| compound | symmetry | case | theory | remark | result |
|---|---|---|---|---|---|
| cleavage of the Si–Ge bond by aqueous F⁻ in the SiH$_2$(OH)-Ge(SiH$_3$)$_3$ cluster model of SiGe | - | 3 further explicit waters, etchant at 1 mol/L, an alternative to the lowest path found, direct path with no adduct | PBE0-D3(BJ)/SMD//B3LYP-D4 | this method missed its lab check; ωB97M-V's barriers for Ge and SiGe are far above those from measured etch rates | Gibbs free energy barrier at 25 °C (largest rise from the reactants or any preceding minimum) 79.0 kJ mol⁻¹ |
| heavily Ga-doped 4H-SiC (P6_3mc) with 2.08% substitution on the C sublattice (1.0×10²¹ cm⁻³) | - | periodic array of neutral dopants, site beside 4 Si (hexagonal), at the undoped r2SCAN lattice, site symmetry 3m, no spin-orbit coupling | HSE06 on r2SCAN geometries | not checked against measurements; another form is close in energy, and other methods may prefer it | spin-down (minority) shift on doping of the lowest branch of the split conduction band edge -0.106 eV; share of the minority-spin CBM spectral weight carried by the lowest split level 29 %; change in energy with doping of the next-to-lowest level split from the bottom of the conduction band, for minority spin 0.056 eV; minority-spin spectral weight of the second-lowest level of the split conduction band edge 65 % |
| the reaction AlH2(acac)* → AlH(acac)* + H* on θ-CuAl2(001) | - | acac: acetylacetonate | non-spin-polarized r2SCAN+rVV10//rev-vdW-DF2 in VASP | the same calculation in rev-vdW-DF2 missed its lab check; these minima needn't be the lowest | forward activation energy from the local minimum immediately preceding the transition state 0.537 eV; reverse activation barrier from the local minimum immediately after the transition state 0.060 eV |
| ferroelectric t-PbTiO$_3$(001) (P4mm) between (001)-oriented aluminum plates with no voltage across them | - | 17 cation planes thick, ending in PbO, fcc Al strained to fit the film, abrupt single-domain model | r2SCAN+rVV10 | not checked against measurements; a band edge is near the Fermi level in r2SCAN+rVV10, so carriers may spill into the film | mid-film out-of-plane polarization as a fraction of the bulk value 96 % |
| isolated Ni adatom on 2 ML of pseudomorphic Ni on Cu(111) | - | - | transition-state theory on RPBE with PBEsol's prefactor | not checked against measurements; the added element's arrangement is assumed; only a scale, as the barrier is under 3 kT | k$_{hop}$ per path along the easiest direction (T = 100 °C) 1.9e+11 s⁻¹; k$_{hop}$ per path along the easiest direction (T = 250 °C) 4e+11 s⁻¹; k$_{hop}$ per path along the easiest direction (T = 400 °C) 6.2e+11 s⁻¹ |
| amorphous HfO2 with 6.7 OH per nm² | - | (cyclopentadienyl)tris(dimethylamido)hafnium adsorbed on a full inhibitor layer of 2,2,6,6-tetramethyl-3,5-heptanedione (enol) (bound by Hthd + OH* → C11H19O2* + H2O; 1.7 per nm²), 1.19 nm² cell, gas at 10 Pa | transition-state theory on r2SCAN+rVV10 | not checked against measurements; one patch of a glass that a learned potential made; with estimated vibrations | base-10 logarithm of the equilibrium fractional coverage of the intact adsorbate at 250 °C, without reactions -8.7 |
| CH2C(O)O adsorbed on Ir(111) | - | - | optB88-vdW//rev-vdW-DF2 | the same calculation in rev-vdW-DF2 missed its lab check | ΔE$_{form}$ with CH$_4$, H$_2$O and H$_2$ gases as the energy reference 2.21 eV |
| InGaZnO$_4$ (IGZO) | P2/m, #10 | F$_{\mathrm{i}}$ center, Ga and Zn ordered in rows, charge +2, spin 3/2, about Cs symmetry | DD-PBE0 on HSE06 geometries | - | combined contribution of all fluorine atoms to the net spin magnetisation 0.04 electrons; combined contribution of all gallium atoms to the net spin magnetisation -0.05 electrons; combined contribution of all indium atoms to the net spin magnetisation -0.01 electrons; combined contribution of all oxygen atoms to the net spin magnetisation 2.99 electrons; combined contribution of all zinc atoms to the net spin magnetisation 0.04 electrons |
| gaseous Hf(O)H | - | name: hydridooxohafnium | ωB97M-V//ωB97X-D3(BJ) | not checked against measurements | vertical ionization energy 7.45 eV; adiabatic ionization energy (rearranged cation) 7.30 eV; EA (vertical) 1.45 eV; adiabatic electron affinity EA_ad 1.49 eV; vertical electron detachment energy of the anion 1.56 eV |
| a free-standing (010) film of 9 cation layers cut from θ (C2/m) Al2O3 | - | indexed on a 11.8 × 2.9 × 5.6 Å cell, bare | r2SCAN+rVV10 | not checked against measurements | ECN of cation layer 1 from each surface, averaged over the two sides 3.7; ECN of cation layer 2 from each surface, averaged over the two sides 4.3; ECN of cation layer 3 from each surface, averaged over the two sides 4.8; ECN of cation layer 4 from each surface, averaged over the two sides 4.9; ECN of cation layer 5 from each surface, averaged over the two sides 4.9 |
| amorphous SiO$_2$ surface with an OH density of 4.1 nm⁻² | - | reaction O-H* + MoOCl4 → O-MoOCl3* + HCl at a full inhibitor layer of acetic acid (bound by AcOH + OH* → C2H3O2* + H2O; 3.4 per nm²), 1.45 nm² cell | rev-vdW-DF2//r2SCAN+rVV10 | not checked against measurements; one patch of a glass that a learned potential made; the slab has a lower form | reaction energy to the adsorbed products, relative to the separated reactants 0.27 eV |
| pristine mixed-dimer-terminated InP(001)-2×4 | - | reaction SiH4(g) → SiH3* + H* (dissociative adsorption; SiH3 goes to the P atom and H to the In atom) at the two atoms of one dimer (bare In and bare P), 2.77 nm² cell | transition-state theory on rev-vdW-DF2//r2SCAN+rVV10 | r2SCAN+rVV10 missed its lab check on barriers | log10 of the reaction rate per free site in s⁻¹ from the gas at 1 Torr and 400 °C -2.2; log10 of the reaction rate per free site in s⁻¹ from the gas at 1 Torr and 550 °C -1.2; log10 of the reaction rate per free site in s⁻¹ from the gas at 1 Torr and 700 °C -0.5 |
| Sc(Me-amd)Cp adsorbed on Al/Sc-terminated Al3Sc(111) | - | Me-amd: N,N'-dimethylacetamidinate | rev-vdW-DF2 | this method missed its lab check | formation energy relative to Sc(s), CH$_4$(g), NH$_3$(g) and H$_2$(g) 5.70 eV |
| surface reaction CH$_3$CHNHCH$_3$_ads → CH$_3$CNHCH$_3$_ads + H_ads on single-crystal Rh(111) | - | - | rev-vdW-DF2 | - | C-H separation at the saddle point for the dissociating bond 1.50 angstrom; TS imaginary mode frequency with a frozen slab (absolute value) 722 cm^-1; Bader charge on the adsorbate in the transition state (net) -0.01 e; change in forward activation energy on including zero-point energy -0.15 eV |
| solid Ga2(C8H18As)2(Et)4 (C8H18As has SMILES CC(C)(C)[As-]C(C)(C)C) | - | molecular crystal, space group P2/c, 2 formula units per primitive cell, hypothetical packing copied from the In analogue | rev-vdW-DF2 | this method missed its lab check on differences between like compounds; melting and decomposition are ignored; this method overstates metal-organics' vapor pressures, on average over tenfold; this functional's sublimation energies depend on the pseudopotentials | vapour pressure at 25 °C expressed as log₁₀(p/Pa) -7.8; vapour pressure at 150 °C expressed as log₁₀(p/Pa) 0.0; vapour pressure at 200 °C expressed as log₁₀(p/Pa) 1.9; vapour pressure at 250 °C expressed as log₁₀(p/Pa) 3.5; T$_{sub}$ at a vapor pressure of 1 Torr 479 K |
| w-aluminum nitride | - | interstitial Ge diffusion, path: the lowest for long-range travel within one plane, charge 0 | r²SCAN | a rival form or path lies close; not checked against measurements | migration barrier at a hydrostatic volumetric strain of -1.5% 1.112 eV; migration barrier at a hydrostatic volumetric strain of +1.5% 1.126 eV; migration energy at -2% biaxial strain in the (001) plane 1.090 eV; migration energy at +2% biaxial strain in the (001) plane 1.204 eV; diffusion barrier for the most favourable orientation under uniaxial [100] loading, strain -1% 0.987 eV; diffusion barrier for the most favourable orientation under uniaxial [100] loading, strain +1% 1.068 eV |
| (Zn, Ta) co-doped layered hexagonal AlN with 33.3% Zn and 16.7% Ta on the cation sites, layers held flat | - | stress-free, one quasi-random Al24Zn16Ta8N48 cell | r2SCAN+rVV10 | - | volume per cation 21.74 Å³; axial ratio 1.300 |
| HF on fluorinated cubic bixbyite In$_2$O$_3$(111) with F_br at 3.4 nm⁻² | - | coverage 0.56 per nm², reacted: split into F (on In) and H (on O), 1 F-H bond opened | rev-vdW-DF2//r2SCAN+rVV10 | not checked against measurements; other products may be lower | ΔE$_{ads}$, reactive, from the gas phase (exothermic < 0) -0.90 eV |
| adsorbate-free MgO(100) | - | ligand transfer O* + NbF5 → O-NbF4* + F*, which hands F to a top Mg atom (originally bonded to 5 O), 1.41 nm² cell | ωB97M-V//r2SCAN+rVV10 | not checked against measurements; a higher saddle may lie on the way; a lower path may exist; the saddle may be that of another motion | E(TS) − E(adsorbed state) 2.77 eV; transition-state energy relative to the separated reactants -0.37 eV; reverse barrier 0.09 eV |
| a-In–Ga–Zn–O with cation ratio In:Ga:Zn = 1:3:2 | - | Zn atom (bonded to 5 O; 3.56 Å from the defect) at an O vacancy (charge +2; the missing O was bonded to 1 In, 1 Ga and 2 Zn; nearest metals In at 2.4 Å, Zn at 2.5 Å, Zn at 2.8 Å, Ga at 3.0 Å and Ga at 3.3 Å) | LAK on r2SCAN geometries | such values missed their lab check; a learned potential made the glass | ⁶⁷Zn NMR quadrupolar coupling parameter C_Q 17.3 MHz |
| rutile TiO$_2$–ZrO$_2$ with (110) superlattice ordering | - | 1 and 3 cation planes in turn, stress-free, space group Pm, the ideal rutile cell's axes a ≤ b | r2SCAN+rVV10 | this method missed its lab check; the cell is polar, so this may be a frozen ferroelectric's response; undoped rutile TiO2 comes out much too soft | soft phonon frequency for polarization along a 179 cm^-1; soft-mode wavenumber along b 179 cm^-1; wavenumber of the soft transverse optical phonon polarised along c 266 cm^-1; a-axis soft-mode contribution normalized to the a-axis ionic dielectric constant 0.20; fraction of the b-axis ionic permittivity due to the soft mode 0.20; c-axis soft-mode contribution normalized to the c-axis ionic dielectric constant 0.16 |
| neutral Ar atom interacting with a neutral W atom in vacuum | - | lowest electronic state found, head-on collision, by centre-of-mass energy | scalar-relativistic CCSD(T) | not checked against measurements | minimum interatomic separation R$_{min}$ in a collision at 300 eV 0.837 angstrom; minimum interatomic separation R$_{min}$ in a collision at 1000 eV 0.598 angstrom; minimum interatomic separation R$_{min}$ in a collision at 3000 eV 0.424 angstrom |
| gaseous RhOI2⁺ | - | triplet, rearranged, cation of: diiodooxorhodium | ωB97X-D3(BJ) | - | Hirshfeld charge q(Rh) 0.52 e; Hirshfeld charge q(O) -0.15 e; lowest net atomic charge on I from Hirshfeld population analysis 0.29 e; maximum Hirshfeld atomic charge q$_{max}$(I) 0.34 e; Hirshfeld spin population on the Rh atom 1.06; Hirshfeld spin population on the O atom 0.92 |
| H interstitial in amorphous In-Zn-O (In:Zn = 1:1) | - | 162-atom sample no. 1, Fermi level at the conduction band minimum, against ½H2 | HSE06 (relaxed in HSE06) | a learned potential made the glass; not checked against measurements | ΔE$_f$ of the most stable configuration among the sites, q = +1 -1.18 eV; formation energy E$_f$ at the most favorable site for charge -1, with the -1 state restricted to the hydride 0.89 eV |